compound; symmetry; theory; volume [A^3/atom]
Fe2LaSi; R-3m; DFT (r2SCAN); 18.9
Zn4AgPt3; Pmmm; DFT (r2SCAN); 14.5
NdRe4Si2; Pnnm; DFT (r2SCAN); 16.8
FeHPO4; Pnma; r2SCAN+U; 10.4